As measured, GeO2 (P42/mnm) has a bulk modulus of 265 GPa (rutile type, K' fixed at 4, high-pressure X-ray diffraction). rutile germanium oxide [P4₂/mnm, #136] was studied in r²SCAN, where its compression modulus equals 252 GPa.
GdCu [Pm3̄m, #221] was studied in GGA-PBE, where its compression modulus equals 65 GPa.
Within r²SCAN, V2WO6 [P-31m] is found to have a compression modulus of 262 GPa.
Within r²SCAN, Na2SiSe3 [Cmc21] is found to have a compression modulus of 26 GPa.
LaAuIn [Pnma, #62] was studied in r²SCAN, where its compression modulus equals 75 GPa.
Within r²SCAN, trilithium niobate [I4̄2m, #121] (nonmagnetic calculation) is found to have a compression modulus of 65 GPa.
BaRu₄B₄ [P4₂/n, #86] was studied in GGA-PBE, where its compression modulus equals 198 GPa.
copper(II) oxide [P6₂22, #180] was studied in GGA-PBE, where its compression modulus equals 161 GPa.